DFT (PBEsol) gives CrB4 (Immm) (+1% biaxial strain in the (010) plane) an electronic DOS in a window of about ±0.2 eV centered on the Fermi energy of 0.107 states/eV per atom, a strain energy of 3.346 meV/atom and a mean biaxial stress (tension positive) of 7.766 GPa. optB88-vdW gives HfWN2 (P-6m2) (+3% biaxial strain in the (0001) plane) an electronic DOS in a window of about ±0.2 eV centered on the Fermi energy of 0.394 states/eV per atom, a mean Fermi velocity ⟨v$_F$⟩ of 3.081 10⁵ m/s, a strain energy of 31.65 meV/atom and a mean biaxial stress (tension positive) of 14.26 GPa. r2SCAN meta-GGA gives hcp Al (P63/mmc) (-1% biaxial strain in the (0001) plane) an electronic DOS in a window of about ±0.2 eV centered on the Fermi energy of 0.383 states/eV per atom and a mean Fermi velocity ⟨v$_F$⟩ of 15.19 10⁵ m/s. revTPSS gives cubic PtHg$_4$ (Im$\bar{3}$m, no. 229) an electronic DOS in a window of about ±0.2 eV centered on the Fermi energy of 0.205 states/eV per atom. DFT (PBEsol) predicts that tetragonal NiCu$_5$ (P4/mmm, no. 123) has an electronic DOS in a window of about ±0.2 eV centered on the Fermi energy of 0.464 states/eV per atom. DFT (PBE) predicts that tetragonal HfZrCN (P4/mmm, no. 123) has an electronic DOS in a window of about ±0.2 eV centered on the Fermi energy of 0.232 states/eV per atom and a mean Fermi velocity ⟨v$_F$⟩ of 8.638 10⁵ m/s. DFT (PBE) gives Hf1 O6 Ru1 Sr2 (#12) an electronic DOS in a window of about ±0.2 eV centered on the Fermi energy of 0.262 states/eV per atom, a spin polarisation in the vicinity of the Fermi level of -98.42 % and a largest atomic spin magnetic moment of 1.451 Bohr magnetons. DFT (PBE) predicts that cubic Mo$_6$AlIn (Pm$\bar{3}$, no. 200) (in the Nb$_6$AlIn lattice) has an electronic DOS in a window of about ±0.2 eV centered on the Fermi energy of 0.647 states/eV per atom. revPBE gives an isolated sheet of NiSe (+4% in-plane biaxial strain) an electronic DOS in a window of about ±0.2 eV centered on the Fermi energy of 1.125 states/eV per atom, a strain energy of 14.28 meV/atom and an avg. in-plane σ$_{2D}$ (tension > 0) of 1.504 N/m. DFT (PBEsol) predicts that hexagonal Co$_3$Ge$_2$ (P$\bar{6}$m2, no. 187) (uniaxial strain ε = +0.75% along [0001]) has an electronic DOS in a window of about ±0.2 eV centered on the Fermi energy of 0.968 states/eV per atom, a spin polarisation in the vicinity of the Fermi level of -33.43 %, a largest atomic spin magnetic moment of 0.803 Bohr magnetons, a strain energy of 0.708 meV/atom and a σ (uniaxial, tension positive) of 2.342 GPa. GFN1-xTB (tight binding) predicts that rhombohedral Si$_5$C$_3$Ge$_2$ (R3m, no. 160) (under biaxial strain of -1% in the (0001) plane) has an electronic DOS in a window of about ±0.2 eV centered on the Fermi energy of 0.203 states/eV per atom. DFT-LDA predicts that cubic Ga$_4$SbN$_3$ (P$\bar{4}$3m, no. 215) (in the Ga$_4$AsN$_3$ lattice) has an electronic DOS in a window of about ±0.2 eV centered on the Fermi energy of 0.267 states/eV per atom. rev-vdW-DF2 gives trigonal MgGe$_2$SnTe$_5$ (P3m1, no. 156) (uniaxial strain ε = -1% along [0001]) an electronic DOS in a window of about ±0.2 eV centered on the Fermi energy of 0.597 states/eV per atom, a strain energy of 0.244 meV/atom and a σ (uniaxial, tension positive) of -0.352 GPa. DFT-LDA predicts that GaSb (P4/mmm) has an electronic DOS in a window of about ±0.2 eV centered on the Fermi energy of 0.537 states/eV per atom and a mean Fermi velocity ⟨v$_F$⟩ of 9.730 10⁵ m/s. DFT (PBE) gives Pd2Ni2SiGe3 (Pm) an electronic DOS in a window of about ±0.2 eV centered on the Fermi energy of 0.325 states/eV per atom. r2SCAN+rVV10 gives orthorhombic TaWMo$_2$P$_4$ (Pmm2, no. 25) an electronic DOS in a window of about ±0.2 eV centered on the Fermi energy of 0.414 states/eV per atom. In experiments on unstrained CrTe (NiAs type, P63/mmc), the ordered moment is 2.45 μB (for Cr). r2SCAN meta-GGA gives NiAs-type CrTe (P63/mmc) (+2% biaxial strain in the (0001) plane, other dimensions held) (remark: not the ground state) an electronic DOS in a window of about ±0.2 eV centered on the Fermi energy of 1.136 states/eV per atom, a mean Fermi velocity ⟨v$_F$⟩ of 3.123 10⁵ m/s and a largest atomic spin magnetic moment of 3.780 Bohr magnetons. DFT (PBE) predicts that WAs (I41md) (on the lattice of TaAs) has an electronic DOS in a window of about ±0.2 eV centered on the Fermi energy of 0.667 states/eV per atom and a mean Fermi velocity ⟨v$_F$⟩ of 3.952 10⁵ m/s. DFT (PBE) predicts that orthorhombic NbTiO$_4$ (Cmmm, no. 65) has an electronic DOS in a window of about ±0.2 eV centered on the Fermi energy of 0.598 states/eV per atom. r2SCAN meta-GGA predicts that CsCl-type YRh has an electronic DOS in a window of about ±0.2 eV centered on the Fermi energy of 0.540 states/eV per atom, a mean Fermi velocity ⟨v$_F$⟩ of 5.139 10⁵ m/s, a G$_{VRH}$ of 36.63 GPa, an isotropic Young's modulus in the Voigt–Reuss–Hill (VRH) scheme of 99.50 GPa, an elastic constant C$_{11}$ of 163.5 GPa and an elastic constant C$_{12}$ of 93.76 GPa. SCAN predicts that D022 TaAl$_3$ (I4/mmm, no. 139) (under an applied pressure of 8 GPa) has an electronic DOS in a window of about ±0.2 eV centered on the Fermi energy of 0.114 states/eV per atom. DFT-LDA gives cubic PtCu$_3$ (Pm$\bar{3}$m, no. 221) an electronic DOS in a window of about ±0.2 eV centered on the Fermi energy of 0.411 states/eV per atom. Experiment gives Fe3Ga (Fm-3m) an ordered moment of 2.18 μB (for Fe, 298 K, site D). SCAN predicts that D03 Fe3Ga (Fm-3m) has an electronic DOS in a window of about ±0.2 eV centered on the Fermi energy of 0.992 states/eV per atom, a mean Fermi velocity ⟨v$_F$⟩ of 2.760 10⁵ m/s, a spin polarisation in the vicinity of the Fermi level of -65.28 % and a largest atomic spin magnetic moment of 2.615 Bohr magnetons. r2SCAN+rVV10 predicts that BePbSTe (R3m) (remark: doubtful) has an electronic DOS in a window of about ±0.2 eV centered on the Fermi energy of 0.246 states/eV per atom. In the lab, Mn4N (Pm-3m) shows an ordered moment of 0.9 μB (for Mn, face-centre site). DFT (PBEsol) predicts that antiperovskite Mn$_4$N (Pm$\bar{3}$m, no. 221) (remark: doubtful) has an electronic DOS in a window of about ±0.2 eV centered on the Fermi energy of 1.003 states/eV per atom, a spin polarisation in the vicinity of the Fermi level of 57.81 % and a largest atomic spin magnetic moment of 3.099 Bohr magnetons. DFT (PBE) gives hexagonal Hf$_6$BSn$_2$ (P$\bar{6}$2m, no. 189) (in the Ti$_6$BSn$_2$ lattice) an electronic DOS in a window of about ±0.2 eV centered on the Fermi energy of 0.498 states/eV per atom. DFT (PBEsol) predicts that B2 YZn (Pm$\bar{3}$m, no. 221) has an electronic DOS in a window of about ±0.2 eV centered on the Fermi energy of 1.161 states/eV per atom, a mean Fermi velocity ⟨v$_F$⟩ of 2.794 10⁵ m/s, a ħω_p (directional average) of 4.149 eV and a ρ$_{0λ}$ averaged over transport directions of 10.01 10⁻¹⁶ Ω m². WC gives cubic Pd$_3$Al (Pm$\bar{3}$m, no. 221) an electronic DOS in a window of about ±0.2 eV centered on the Fermi energy of 0.812 states/eV per atom and a mean Fermi velocity ⟨v$_F$⟩ of 3.492 10⁵ m/s. r2SCAN meta-GGA predicts that NbPSe (Immm) (+3% uniaxial strain along [010]) has an electronic DOS in a window of about ±0.2 eV centered on the Fermi energy of 0.449 states/eV per atom. r2SCAN+rVV10 predicts that hexagonal SnNbTe$_4$ (P$\bar{6}$m2, no. 187) (under an applied pressure of 4 GPa) has an electronic DOS in a window of about ±0.2 eV centered on the Fermi energy of 0.824 states/eV per atom. DFT (PBEsol) predicts that trigonal HfTa$_2$N$_3$ (P$\bar{3}$m1, no. 164) (in the HfZr$_2$N$_3$ lattice) has an electronic DOS in a window of about ±0.2 eV centered on the Fermi energy of 0.396 states/eV per atom. DFT (PBEsol) predicts that trigonal TaSi$_4$C$_5$ (P3m1, no. 156) has an electronic DOS in a window of about ±0.2 eV centered on the Fermi energy of 0.281 states/eV per atom.